* HgLi₄GeO₄ (C2/m, monoclinic), under 12 GPa: DFT-PBEsol V/N 9.4 Å³ per atom
* Ba2TiVO6 (P4/mmm): SevenNet-0 (machine-learned potential) V/N 13.0 Å³ per atom